First-principles data

CuYOSe(100) in P4/nmm, t<sub>film</sub> = 9.6 Å; mBEEF (remark: doubtful: it includes the strain energy of another functional's geometry); surface energy: 0.82 J/m²
Y6TaNbO14 in C2/m, neutral Y vacancy (site 3 of 3), 44-atom cell; r²SCAN; net spin moment of the cell: 3 μB; largest spin moment on one atom: 0.823 μB
ordered Ge<sub>0.4</sub>Si<sub>0.6</sub>(110) in C2/c, hydrogen-terminated film, 9.3 Å thick; HSE; electron affinity: 3.15 eV
Sc4C3 in I-43d, Y substituting for Sc, 1 in 32; DD-RSH-CAM; calculated widest gap near the Fermi level: 0.904 eV; calculated gap between filled and empty levels: 0.904 eV
AcHO<sub>2</sub> in P2<sub>1</sub>/m; HSE; volume: 14.9 Å³ per atom
stannite SnHgCu<sub>2</sub>Se<sub>4</sub>, Cd-for-Cu substitution (CdCu), 1-in-8 replacement; HSE (remark: doubtful: it includes the strain energy of another functional's geometry); substitution energy: 0.12 eV
Ge<sub>7</sub>Si<sub>2</sub>C<sub>3</sub> in Cm, neutral C vacancy (VC) (site 2 of 3), calculated in a cell of 36 atoms; r2SCAN+SOC; density of states within about 0.4 eV of the Fermi level: 0.152 states/eV per atom
ZnTi<sub>2</sub>Zr<sub>3</sub>, (110) slab, thickness ~9 Å, Hf replacing the outermost Ti atoms; HSE12s; density of states within about 0.2 eV of the Fermi level: 0.755 states/eV per atom; spin polarisation near the Fermi level: -14.46 %; largest spin moment on one atom: 0.829 μB
AlGa<sub>6</sub>BAs<sub>8</sub> in Pm; HSE; calculated widest gap near the Fermi level: 1.043 eV; calculated gap between filled and empty levels: 1.043 eV
Ni<sub>2</sub>IrSc<sub>4</sub>(0001) in R-3m, t<sub>film</sub> = 7.2 Å; r²SCAN; density of states within about 0.2 eV of the Fermi level: 0.610 states/eV per atom
Au<sub>2</sub>ScSi in Cmcm; GGA-PBEsol; density of states within about 0.2 eV of the Fermi level: 0.397 states/eV per atom
ordered Ba<sub>0.5</sub>Ca<sub>0.5</sub>ZnSn in Cm; SevenNet-l3i5 (machine-learned potential); volume: 28.2 Å³ per atom
L12 TaRh3 in Pm-3m; optB88-vdW; density of states within about 0.4 eV of the Fermi level: 0.629 states/eV per atom
rhombohedral AlBiO<sub>3</sub>, vanadium-for-Al substitution, 7.14% V substitution; DFT-LDA; net spin moment of the cell: 2 μB; largest spin moment on one atom: 1.930 μB
Al<sub>7</sub>AgLa<sub>2</sub> in P-4m2, neutral La-on-Al antisite (LaAl) (site 2 of 5), pure-element reservoirs, 40-atom supercell; r²SCAN; formation energy: 2.31 eV
Ti<sub>6</sub>N<sub>5</sub> in C2/m; GGA-PBEsol; bulk modulus: 249 GPa
AlGa<sub>2</sub>BAs<sub>4</sub>(11-20) in R3m, t<sub>film</sub> = 5.8 Å; sX-LDA; electron affinity: 4.63 eV
CrTiN in P4/nmm; GGA-PBEsol; density of states within about 0.2 eV of the Fermi level: 0.605 states/eV per atom; shear modulus (Hill average): 167.2 GPa; Young's modulus (Hill average): 417.8 GPa; elastic constant C11: 505.9 GPa; elastic constant C12: 167.3 GPa; elastic constant C13: 156.0 GPa
Ru<sub>2</sub>V<sub>5</sub>(001) in C2/m, t<sub>film</sub> = 13.1 Å; r²SCAN; surface energy: 3.19 J/m²
CSn<sub>3</sub> in Pmmn; PET-OMat-S (machine-learned potential); volume: 25.2 Å³ per atom
Al<sub>5</sub>Ga<sub>2</sub>As<sub>7</sub> in R3m, neutral Al vacancy (VAl) (site 4 of 5), calculated in a cell of 42 atoms; HSE; calculated widest gap near the Fermi level: 1.093 eV; calculated gap between filled and empty levels: 0.000 eV
Bi<sub>5</sub>Sc<sub>10</sub>Sb<sub>3</sub>Te<sub>2</sub> in Amm2; r²SCAN; density of states within about 0.4 eV of the Fermi level: 0.323 states/eV per atom; energy of mixing from Sc5Bi4Te and Sc5Sb4Te in the I4/mmm structure: 1.415 meV/atom
VAlO<sub>3</sub> in C2/m; r²SCAN; magnetic moment: 0.40 μB per atom
AlB2-type titanium diboride, Rh-for-Ti substitution (RhTi), 1-in-8 replacement; GGA-PBEsol; density of states within about 0.4 eV of the Fermi level: 0.231 states/eV per atom